Computed values

r2SCAN run on monoclinic ordered NbGaGe0.5Si0.5 (Pm, #6) finished: modulus of rigidity (G) = 107 GPa, elastic modulus = 259 GPa
r²SCAN+rVV10 run on Ta4Fe3CoSi4 (Pm) finished: modulus of rigidity (G) = 126 GPa, elastic modulus = 316 GPa
r2SCAN run on TaNiPt2 (Pmmn) finished: modulus of rigidity (G) = 100 GPa, elastic modulus = 266 GPa
r²SCAN+rVV10 run on VS (P42/mcm) finished: modulus of rigidity (G) = 54 GPa, elastic modulus = 135 GPa
r2SCAN run on triclinic Ag7MgAl7RuF32 (P1, #1) finished: modulus of rigidity (G) = 34 GPa, elastic modulus = 88 GPa
r²SCAN+rVV10 run on monoclinic Cs2Cu2TiGeO6 (P21/m, #11) finished: modulus of rigidity (G) = 13 GPa, elastic modulus = 35 GPa
r2SCAN run on hexagonal CaRhPd6 (P63/mmc, #194) finished: modulus of rigidity (G) = 54 GPa, elastic modulus = 144 GPa
r²SCAN+D4 run on trigonal YBi6Te5 (P-3m1, #164) finished: modulus of rigidity (G) = 14 GPa, elastic modulus = 37 GPa
r2SCAN run on Zn2GaPN4 (I-4) finished: modulus of rigidity (G) = 110 GPa, elastic modulus = 279 GPa
r²SCAN+rVV10 run on rhombohedral CaGe3 (R-3m, #166) finished: modulus of rigidity (G) = 41 GPa, elastic modulus = 99 GPa
r2SCAN run on triclinic Sr7LaIr4Nb4O24 (P1, #1) finished: modulus of rigidity (G) = 65 GPa, elastic modulus = 175 GPa
r2SCAN run on chantalite (CaAl2SiO4(OH)4) finished: modulus of rigidity (G) = 65 GPa, elastic modulus = 161 GPa